Computed values

Task: estimate the HISS result for the Pt_{Pd} defect in PdAu2Zn5 in #12 (1 in 4).
Answer: electronic DOS in a window of about ±0.4 eV centered on the Fermi energy 0.188 states/eV per atom

Q: What does GGA-PBEsol give for the C_{i}^× defect in Ta6AlGe in #200 (32-atom cell)?
A: The electronic DOS in a window of about ±0.4 eV centered on the Fermi energy is 0.893 states/eV per atom.

Q: What does HSE06 give for a neutral La vacancy (site 2 of 3) in La4Sb3O4 in C2 (33-atom cell)?
A: The electronic DOS in a window of about ±0.4 eV centered on the Fermi energy is 0.225 states/eV per atom.

Task: estimate the N12 result for Ba2Ag3In4Ga in #115.
Answer: electronic DOS in a window of about ±0.4 eV centered on the Fermi energy 0.570 states/eV per atom

Task: estimate the r²SCAN result for the v_{Se}^× defect (site 3 of 3) in Cd4SnSe5 in #12 (30-atom cell).
Answer: electronic DOS in a window of about ±0.4 eV centered on the Fermi energy 0.160 states/eV per atom

Q: What does r²SCAN give for the Sb_{Sn} defect in Cu3Sn2Bi in #194 (1 in 12)?
A: The electronic DOS in a window of about ±0.4 eV centered on the Fermi energy is 0.389 states/eV per atom.

Q: What does HISS give for the Br_{S} defect in Th3P4-type La3S4 (1 in 16) (remark: doubtful: the average over energy may be far from the value at the Fermi level itself, and can even change the other way)?
A: The electronic DOS in a window of about ±0.4 eV centered on the Fermi energy is 0.500 states/eV per atom.

Task: estimate the GGA-PBEsol result for CdSn2ZnTe4 in #2.
Answer: electronic DOS in a window of about ±0.4 eV centered on the Fermi energy 0.289 states/eV per atom

Task: estimate the r²SCAN result for the Li_{Cd} defect in CdSnAsSb in #160 (1 in 7).
Answer: electronic DOS in a window of about ±0.4 eV centered on the Fermi energy 0.203 states/eV per atom

Q: What does GGA-PBEsol give for Fe5Al3B2 in #127?
A: The electronic DOS in a window of about ±0.4 eV centered on the Fermi energy is 0.920 states/eV per atom, the spin polarization near EF is -55.25 % and the maximum local spin moment is 0.792 μB.

Task: estimate the vdW-DF-C09 result for Fe5Co3B8 in #25.
Answer: electronic DOS in a window of about ±0.4 eV centered on the Fermi energy 0.718 states/eV per atom, spin polarization near EF -30.81 % and maximum local spin moment 1.221 μB

Q: What does r²SCAN give for the Al_{Si} defect in Ge8SiC in #44 (1 in 5)?
A: The electronic DOS in a window of about ±0.4 eV centered on the Fermi energy is 0.097 states/eV per atom.

Task: estimate the r²SCAN result for Ta3Mo13 in Pm-3m (remark: doubtful).
Answer: electronic DOS in a window of about ±0.4 eV centered on the Fermi energy 0.439 states/eV per atom, Voigt–Reuss–Hill shear modulus 118.5 GPa, Hill-averaged Young's modulus 308.8 GPa, C11 474.9 GPa, ν_VRH 0.303 and vL (polycrystal) 6.005 km s⁻¹

Q: What does r²SCAN give for La5GeSe4 in #87?
A: The electronic DOS in a window of about ±0.4 eV centered on the Fermi energy is 0.479 states/eV per atom.

Q: What does r²SCAN give for the Ca_{Ir}^× defect in BaCaIr2N2 in #115 (24-atom cell)?
A: The electronic DOS in a window of about ±0.4 eV centered on the Fermi energy is 0.350 states/eV per atom.

Task: estimate the r²SCAN result for ZrWC2 in #143.
Answer: electronic DOS in a window of about ±0.4 eV centered on the Fermi energy 0.397 states/eV per atom

Task: estimate the r²SCAN result for the Ir_{Ga}^× defect in FeIrGa in #189 (27-atom cell).
Answer: electronic DOS in a window of about ±0.4 eV centered on the Fermi energy 0.479 states/eV per atom, spin polarization near EF -22.40 %, net spin magnetisation per cell 30.71 μB and maximum local spin moment 3.294 μB

Q: What does GGA-PBEsol give for the Al_{Zr}^× defect in Zr3Ir2RhAl3 in #157 (27-atom cell)?
A: The electronic DOS in a window of about ±0.4 eV centered on the Fermi energy is 0.577 states/eV per atom.

Q: What does GGA-PBEsol give for the Sb_{Ga}^× defect in Sr5Ga2Sb in #69 (32-atom cell)?
A: The electronic DOS in a window of about ±0.4 eV centered on the Fermi energy is 0.763 states/eV per atom.

Task: estimate the HSE06 result for the Mo_{Pt}^× defect in NbMo2Pt in #131 (32-atom cell).
Answer: electronic DOS in a window of about ±0.4 eV centered on the Fermi energy 0.802 states/eV per atom

Q: What does optB88-vdW give for a neutral Bi vacancy (next to 3 Au and 3 Cu) in AuCu3Sn2Bi2 in P3m1 (32-atom cell)?
A: The electronic DOS in a window of about ±0.4 eV centered on the Fermi energy is 0.412 states/eV per atom.

Task: estimate the r²SCAN+D3(BJ) result for the v_{Cu}^× defect (next to 1 Cu and 11 Pd) in Pd13Cu3 in #38 (32-atom cell).
Answer: electronic DOS in a window of about ±0.4 eV centered on the Fermi energy 1.384 states/eV per atom

Q: What does LDA+U+SOC give for cupric oxide in #131?
A: The electronic DOS in a window of about ±0.4 eV centered on the Fermi energy is 0.508 states/eV per atom.

Q: What does optB88-vdW give for Sc3Ir2Cu in #123?
A: The electronic DOS in a window of about ±0.4 eV centered on the Fermi energy is 0.525 states/eV per atom.